Calculated properties

- Sc<sub>2</sub>BiTiO<sub>6</sub> (R3): SevenNet-l3i5 (machine-learned potential) mean atomic volume 12.6 Å³ per atom
- Sb2SSeTe (R3m, no. 160): LDA mean atomic volume 26.2 Å³ per atom
- InScGa<sub>2</sub>O<sub>6</sub> (P1): SevenNet-0 (machine-learned potential) mean atomic volume 12.5 Å³ per atom
- Pb4SeS3 (Pm-3m): PET-OMat-S (machine-learned potential) mean atomic volume 27.9 Å³ per atom